r²SCAN gives CaFe2O4-type Er<sub>2</sub>BaO<sub>4</sub> a density of 8.41 g/cm³ and an energy above competing phases of -17 meV/atom.
r2SCAN+rVV10 predicts that Rb2RaO2 [P-3m1] has an energy of formation of -1.68 eV per atom.